Simulation summary

We ran PBE on In substituting for Zn (site 3 of 4) in MgZn2S3 (space group R3m) (1 in 16) and found that its substitution energy is 1.70 eV. When a bismuth atom occupying a lead lattice site in MgAu2PbSn2 intermetallic (space group R3m, #160) (1 out of 4) is calculated with r2SCAN+SOC (remark: doubtful: it includes the strain energy of another functional's geometry), the substitution energy is 0.17 eV. When a bromine atom occupying a selenium lattice site (next to 3 Pt) in HfPtSe4 (hafnium platinum selenide) (space group P-3m1, #164) (1 out of 16) is calculated with LDA (remark: doubtful: it includes the strain energy of another functional's geometry), the substitution energy is 0.30 eV. When a silicon atom occupying an arsenic lattice site in NbAsO5 (space group P4/nmm, #129) (1 out of 4) is calculated with LDA (remark: doubtful: it includes the strain energy of another functional's geometry), the substitution energy is -3.64 eV. When N substituting for O (next to 1 Mg and 3 Mo) in Mg2Mo3O8 (space group P63mc) (1 in 16) is calculated with PBEsol (remark: doubtful: the cell's symmetry or starting geometry may have kept it from a lower structure), the substitution energy is 3.43 eV. When a niobium atom occupying a titanium lattice site (6-fold site) in 312 MAX phase Ti3C2Ge (1 out of 24) is calculated with LAK (remark: doubtful: it includes the strain energy of another functional's geometry), the substitution energy is 0.63 eV. We ran MACE-MPA-0 (machine-learned potential) on an aluminum atom occupying a gallium lattice site (site 2 of 4) in InGa2N3 (indium gallium nitride) (space group P3m1, #156) (1 out of 12) and found that its substitution energy is -1.76 eV. We ran SevenNet-0 (machine-learned potential) on a tantalum atom occupying a vanadium lattice site (next to 4 C and 2 N) in V2CN (space group P4/mmm, #123) (1 out of 16) and found that its substitution energy is -0.37 eV. We ran revPBE on W substituting for Nb in TaNbAl6 (space group P4/mmm) (1 in 4) (remark: doubtful: it includes the strain energy of another functional's geometry) and found that its substitution energy is 1.27 eV. When a boron atom occupying a carbon lattice site in Na2PdC2 (sodium palladium carbide) (space group P-3m1, #164) (1 out of 12) is calculated with MACE-MPA-0+D3(BJ) (machine-learned potential), the substitution energy is 1.08 eV. We ran r2SCAN+D3(BJ) on Sb substituting for Se in Sn2S3Se (space group P3m1) (1 in 4) (remark: doubtful: it includes the strain energy of another functional's geometry) and found that its substitution energy is 1.93 eV. We ran SevenNet-l3i5 (machine-learned potential) on Br substituting for Te (3-fold site) in AuAgTe4 (space group P2/c) (1 in 16) and found that its substitution energy is -0.36 eV. When a scandium atom occupying a titanium lattice site in AlB2-type TiB2 (space group P6/mmm, #191) (1 out of 8) is calculated with r2SCAN, the substitution energy is 0.67 eV. We ran LDA on an antimony atom occupying a silicon lattice site in Mg2GeSiN4 (space group P21, #4) (1 out of 4) (remark: doubtful: it includes the strain energy of another functional's geometry) and found that its substitution energy is 6.30 eV. When Bi substituting for Mo in 2H-MoSe2 (space group P63/mmc) (under +3% of biaxial strain in the (0001) plane, 1 in 8) is calculated with LDA (remark: doubtful: it includes the strain energy of another functional's geometry), the substitution energy is 4.48 eV. When a germanium atom occupying a phosphorus lattice site (4-fold site) in beta-WP2 (1 out of 24) is calculated with PBEsol, the substitution energy is 1.00 eV. When a boron atom occupying a carbon lattice site (site 3 of 3) in Ti8C5 (titanium carbide) (space group R-3m, #166) (1 out of 10) is calculated with SevenNet-l3i5 (machine-learned potential), the substitution energy is 1.25 eV. We ran TPSS on Zr substituting for Hf in HfTi2C3 (space group P-3m1) (1 in 4) (remark: doubtful: it includes the strain energy of another functional's geometry) and found that its substitution energy is 0.27 eV. We ran LDA on a bismuth atom occupying a germanium lattice site in phenacite-type Ge3N4 (1 out of 12) (remark: doubtful: it includes the strain energy of another functional's geometry) and found that its substitution energy is 4.71 eV. We ran PBEsol on Fe substituting for Co in PtCoO2 (space group R-3m) (1 in 7) and found that its substitution energy is -0.01 eV. When a gallium atom occupying a germanium lattice site in Zn2SnGeN4 (space group Pc, #7) (1 out of 4) is calculated with LDA (remark: doubtful: it includes the strain energy of another functional's geometry), the substitution energy is 1.08 eV. When a copper atom occupying a zinc lattice site (site 1 of 5) in HgZn5S3Se3 (space group P3m1, #156) (1 out of 15) is calculated with PBEsol, the substitution energy is 1.44 eV. We ran r2SCAN on a gallium atom occupying an aluminum lattice site in Rh3Al intermetallic (space group P63/mmc, #194) (1 out of 6) and found that its substitution energy is 0.75 eV. When an antimony atom occupying a zinc lattice site (site 4 of 4) in BeZn4SeTe4 (space group Cm, #8) (1 out of 12) is calculated with PBEsol, the substitution energy is 2.65 eV. When a nitrogen atom occupying a carbon lattice site (site 1 of 2) in TaC (tantalum carbide) (space group P63mc, #186) (1 out of 16) is calculated with r2SCAN (remark: doubtful), the substitution energy is -1.54 eV. When a lanthanum atom occupying a zirconium lattice site (4-fold site) in HfZr2TiO8 (hafnium zirconium titanium oxide) (space group I-4, #82) (1 out of 8) is calculated with PET-OMat-S (machine-learned potential), the substitution energy is 1.78 eV. When a lead atom occupying a tin lattice site in Cd6SnSb (cadmium tin antimonide) (space group P4/mmm, #123) (1 out of 4) is calculated with revPBE (remark: doubtful: it includes the strain energy of another functional's geometry), the substitution energy is 0.01 eV. We ran PET-OMat-S (machine-learned potential) on a manganese atom occupying a niobium lattice site in TaNb2P3 (tantalum niobium phosphide) (space group P-6m2, #187) (1 out of 8) and found that its substitution energy is 1.77 eV. We ran PBEsol on a carbon atom occupying a germanium lattice site (next to 2 Si and 2 Sn) in SnSi2Ge3 (space group Cm, #8) (+2.4% biaxial strain in the (001) plane, 1/15 doping) (remark: doubtful: it includes the strain energy of another functional's geometry) and found that its substitution energy is 1.95 eV. We ran SevenNet-0 (machine-learned potential) on a nitrogen atom occupying an oxygen lattice site in MgZnO2 (magnesium zinc oxide) (space group R-3m, #166) (1 out of 14) and found that its substitution energy is 4.13 eV. When La substituting for Gd in GdO (space group F-43m) (1 in 16) is calculated with PBEsol, the substitution energy is 0.20 eV. We ran PET-OMAD-S (machine-learned potential) on a tungsten atom occupying a hafnium lattice site in HfTi3Si4 (hafnium titanium silicide) (space group Pm, #6) (1 out of 4) and found that its substitution energy is 1.51 eV.